Computed values

Calculations on CH3CHO on the (10-15) surface of ruthenium with rev-vdW-DF2 (remark: this method missed its lab check on binding energies) yield a harmonic ΔG_ads at 200 °C, 10 Pa of -0.46 eV, a harmonic ΔG_ads at 300 °C, 10 Pa of -0.18 eV and a harmonic ΔG_ads at 400 °C, 10 Pa of 0.09 eV.
Calculations on CH2CHOH adsorbed on Mo(110) with optB88-vdW//rev-vdW-DF2 (remark: the same calculation in rev-vdW-DF2 missed its lab check on binding energies) yield a harmonic ΔG_ads at 200 °C, 10 Pa of -0.46 eV, a harmonic ΔG_ads at 300 °C, 10 Pa of -0.18 eV and a harmonic ΔG_ads at 400 °C, 10 Pa of 0.09 eV.